Bis(ethylcyclopentadienyl)ruthenium adsorbed on a full inhibitor layer of pivalic acid (bound by tBuCOOH + OH* → C5H9O2* + H2O; 2.8 per nm²), less one molecule per cell, on non-crystalline SiO2 with 4.1 surface OH groups per square nanometer (1.45 nm² supercell) was studied in transition-state theory on r2SCAN+rVV10 (remark: not checked against measurements; one patch of a glass that a learned potential made; the slab has a lower form; with estimated vibrations), where its Arrhenius activation energy of molecular desorption (250 °C) equals 0.84 eV, its log10 of the prefactor of molecular desorption in s⁻¹ (250 °C) equals 18.2, its log10 of the rate constant of molecular desorption in s⁻¹ (150 °C) equals 8.2, its log10 of the rate constant of molecular desorption in s⁻¹ (250 °C) equals 10.1 and its log10 of the rate constant of molecular desorption in s⁻¹ (350 °C) equals 11.4.
(tert-butyl)phosphine adsorbed on amorphous Al2O3 with 7.2 OH per nm² (1.11 nm² cell) was studied in transition-state theory on ωB97M-V//r2SCAN+rVV10 (remark: not checked against measurements; one patch of a glass that a learned potential made; the slab has a lower form), where its Arrhenius activation energy of molecular desorption (250 °C) equals 0.82 eV, its log10 of the rate constant of molecular desorption in s⁻¹ (150 °C) equals 7.3, its log10 of the rate constant of molecular desorption in s⁻¹ (250 °C) equals 9.2, its log10 of the rate constant of molecular desorption in s⁻¹ (350 °C) equals 10.5 and its log10 of the rate constant of molecular desorption in s⁻¹ (450 °C) equals 11.3.
Bis(ethylcyclopentadienyl)ruthenium adsorbed on a full inhibitor layer of butanal (bound by butanal → C4H7O* + ½ H2; 5.6 per nm²) on bare TiN(100) (1.78 nm² cell) was studied in transition-state theory on r2SCAN+rVV10 (remark: not checked against measurements; with estimated vibrations), where its Arrhenius activation energy of molecular desorption (250 °C) equals 0.72 eV, its log10 of the prefactor of molecular desorption in s⁻¹ (250 °C) equals 18.2, its log10 of the rate constant of molecular desorption in s⁻¹ (150 °C) equals 9.6, its log10 of the rate constant of molecular desorption in s⁻¹ (250 °C) equals 11.3 and its log10 of the rate constant of molecular desorption in s⁻¹ (350 °C) equals 12.4.
(cyclopentadienyl)tris(dimethylamido)hafnium adsorbed on a full inhibitor layer of benzaldehyde (bound by benzaldehyde → C7H5O* + ½ H2; 2.0 per nm²), less one molecule per cell, on pristine W(110) (1.48 nm² supercell) was studied in transition-state theory on r2SCAN+rVV10 (remark: not checked against measurements; with estimated vibrations), where its Arrhenius activation energy of molecular desorption (250 °C) equals 2.46 eV, its log10 of the prefactor of molecular desorption in s⁻¹ (250 °C) equals 24.0, its log10 of the rate constant of molecular desorption in s⁻¹ (150 °C) equals -5.3, its log10 of the rate constant of molecular desorption in s⁻¹ (250 °C) equals 0.4 and its log10 of the rate constant of molecular desorption in s⁻¹ (350 °C) equals 4.1.
Within transition-state theory on HSE06-D3(BJ)//r2SCAN+rVV10, MoCl5 adsorbed on a-Si3N4 with 4.3 NH2/nm² and 4.3 NH/nm² (1.16 nm² supercell) (remark: not checked against measurements; includes a surface proton's move; one patch of a glass that a learned potential made; the slab has a lower form) is found to have a Arrhenius activation energy of molecular desorption (250 °C) of 2.70 eV, a log10 of the rate constant of molecular desorption in s⁻¹ (150 °C) of -13.7, a log10 of the rate constant of molecular desorption in s⁻¹ (250 °C) of -7.5, a log10 of the rate constant of molecular desorption in s⁻¹ (350 °C) of -3.4 and a log10 of the rate constant of molecular desorption in s⁻¹ (450 °C) of -0.4.
Within transition-state theory on r2SCAN+rVV10, tricarbonyl(trimethylenemethane)ruthenium adsorbed on non-crystalline HfO2 with 6.7 surface OH groups per square nanometer (1.19 nm² supercell) (remark: not checked against measurements; one patch of a glass that a learned potential made) is found to have a Arrhenius activation energy of molecular desorption (250 °C) of 0.75 eV, a log10 of the prefactor of molecular desorption in s⁻¹ (250 °C) of 17.0, a log10 of the rate constant of molecular desorption in s⁻¹ (150 °C) of 8.0, a log10 of the rate constant of molecular desorption in s⁻¹ (250 °C) of 9.8, a log10 of the rate constant of molecular desorption in s⁻¹ (350 °C) of 10.9 and a log10 of the rate constant of molecular desorption in s⁻¹ (450 °C) of 11.7.
Within transition-state theory on r2SCAN+rVV10, tetrakis(dimethylamido)hafnium adsorbed on a full inhibitor layer of diethyl sulfide (bound by Et2S → C2H5S* + C2H5*; 2.5 per nm²), less one molecule per cell, on pristine Ru(0001) (1.57 nm² supercell) (remark: not checked against measurements; with estimated vibrations) is found to have a Arrhenius activation energy of molecular desorption (250 °C) of 1.15 eV, a log10 of the prefactor of molecular desorption in s⁻¹ (250 °C) of 19.1, a log10 of the rate constant of molecular desorption in s⁻¹ (150 °C) of 5.3, a log10 of the rate constant of molecular desorption in s⁻¹ (250 °C) of 8.0 and a log10 of the rate constant of molecular desorption in s⁻¹ (350 °C) of 9.8.